Simulation summary

α-quartz silicon(IV) oxide [No. 154], Ge$_{\mathrm{Si}}$-Ga$_{\mathrm{Si}}$ complex, charge +1, spin 1, about C1 symmetry, nucleus: O with 1 Si at 1.61 Å and 1 Ga at 1.74 Å, 2.82 Å from the atom with the most spin / r2SCAN on HSE06 geometries (remark: in a test radical the isotropic part was over 25% off the all-electron value) / isotropic ¹⁷O hyperfine coupling a -7.68 MHz / axial ¹⁷O hyperfine coupling b (A∥ = a + 2b) 6.06 MHz
rutile tin(IV) oxide, H$_{\mathrm{i}}$-In$_{\mathrm{Sn}}$ complex, charge +1, spin 1/2, about C1 symmetry, nucleus: Sn with 6 O at 2.00 to 2.17 Å, 2.17 Å from the atom with the most spin / DD-PBE0 on HSE06 geometries / net spin on the atom (in its Voronoi cell) -0.006 electrons
monoclinic HfO2 [P21/c], Ba on Hf's site next to Nb on Hf's site, charge -2, spin 1/2, about C1 symmetry, nucleus: O with 1 Nb at 1.92 Å, 1 Hf at 1.98 Å and 1 Ba at 2.37 Å, 1.92 Å from the atom with the most spin / DFT-HSE06 / principal ¹⁷O hyperfine value (smallest in size) -0.20 MHz / principal ¹⁷O hyperfine value (middle in size) 3.32 MHz / principal ¹⁷O hyperfine value (largest in size) 5.25 MHz / core-polarization part of the isotropic ¹⁷O hyperfine coupling -1.33 MHz
zinc blende boron monophosphide, point defect H$_{\mathrm{P}}$, H relaxes away from the ideal site, net defect charge +2, phonon scattering by carriers not included / PBEsol (partly with r2SCAN force constants) + T-matrix and Boltzmann transport (remark: the same calculation in r2SCAN missed its lab check on dopants that give free carriers; from a small supercell, whose images affect the defect strongly) / lattice thermal conductivity at 300 K (1e17 defects/cm³) 492 W/(m K) / lattice thermal conductivity at 300 K (1e18 defects/cm³) 462 W/(m K) / lattice thermal conductivity at 300 K (1e19 defects/cm³) 322 W/(m K) / lattice thermal conductivity at 300 K (1e20 defects/cm³) 128 W/(m K)
monoclinic zirconium(IV) oxide [No. 14], Y$_{\mathrm{Zr}}$-Cl$_{\mathrm{O}}$ complex, charge +1, spin 1/2, on the O site with 3 Zr at a mean 2.09 Å, about C1 symmetry, nucleus: Y with 6 O at 2.17 to 2.36 Å and 1 Cl at 2.74 Å, part of the defect, 3.76 Å from the atom with the most spin / DD-PBE0 on HSE06 geometries (remark: this charge is never the stable one) / net spin on the atom (in its Voronoi cell) -0.001 electrons
dissociation of adsorbed Rh(hfac)(CO)$_{2}$ into adsorbed Rh(hfac)(CO) and adsorbed CO on Rh(211) carrying 10.1 preadsorbed H atoms per nm², 1.78 nm² cell, hfac: hexafluoroacetylacetonate / r2SCAN+rVV10//rev-vdW-DF2 (remark: the same calculation in rev-vdW-DF2 missed its lab check on clean surfaces' barriers; the slab's lower magnetic state isn't used) / activation barrier from the adsorbed reactant 0.04 eV / energy of the transition state relative to the gas-phase reactant -3.83 eV
Si–O scission (cluster: Si(CH$_{3}$)(OH)$_{2}$-OSiH$_{3}$, model for: low-k OSG, etchant: aq. OH⁻), associative attack at 1 molar etchant, with 2 more water molecules included explicitly / LC-ωPBE-D3(BJ)/SMD//B3LYP-D4 (remark: this method missed its lab check) / Gibbs energy of the reactant complex relative to the separated reactants (25 °C) -13.2 kJ/mol / Gibbs energy of the first transition state relative to the separated reactants (Si-O forms, 25 °C) 45.7 kJ/mol / Gibbs energy of the intermediate relative to the separated reactants (adduct, 25 °C) 22.8 kJ/mol / Gibbs energy of the second transition state relative to the separated reactants (Si-O breaks, 25 °C) 34.1 kJ/mol / Gibbs energy of the product complex relative to the separated reactants (25 °C) -18.5 kJ/mol
gallium monoarsenide, H$_{\mathrm{i}}$-Si$_{\mathrm{Ga}}$ complex, charge +1, spin 1/2, about C3v symmetry, nucleus: As with 1 H at 1.86 Å and 3 Ga at 2.43 Å, with the most spin / PBEsol on HSE06 geometries (remark: this charge is never the stable one; the isotropic part lacks core polarization; in a test radical the isotropic part was over 25% off the all-electron value) / isotropic ⁷⁵As hyperfine coupling a 110 MHz / axial ⁷⁵As hyperfine coupling b (A∥ = a + 2b) 163 MHz
4H-SiC(0001):H (one H per top Si atom) following adsorption of 3.1 HCl per square nanometre, removal of one surface atom as SiCl(g), in-plane supercell area: 0.98 nm2 / rev-vdW-DF2//r2SCAN+rVV10 (remark: not checked against measurements; a rebuilt layer, which a real surface needn't reach; an upper bound; on the hexagonally stacked one of this polytype's two terraces) / removal energy (at the easiest site found, with any ligands taken from the surface) 8.45 eV
gas-phase dissociative ionization e⁻ + Pt(CO)2(PMe3) → Pt(CO)2 + PMe3⁺ + 2 e⁻ / PBE0-D3(BJ)//ωB97X-D3(BJ) (remark: not checked against measurements) / thermochemical threshold energy at 0 K 9.11 eV
reaction Cu(acac)2* + H* → Cu(acac)* + Hacac* on Al/Cu-terminated θ-CuAl2(101), Hacac: acetylacetone (enol), acac: acetylacetonate / r2SCAN+rVV10//rev-vdW-DF2 (remark: this method puts whole depositions too far uphill) / reaction energy (each species adsorbed separately) 0.61 eV
metathesis reaction TaBr$_{5}$ + SiH$_{2}$I$_{2}$ → TaBr$_{4}$I + SiH$_{2}$BrI in the gas phase / transition-state theory with Eckart tunneling on ωB97M-V//ωB97X-D3(BJ) (remark: not checked against measurements) / log10 of the reaction probability per collision (100 °C, high-pressure limit) -15.4 / log10 of the reaction probability per collision (200 °C, high-pressure limit) -13.5 / log10 of the reaction probability per collision (300 °C, high-pressure limit) -12.3 / log10 of the reaction probability per collision (400 °C, high-pressure limit) -11.4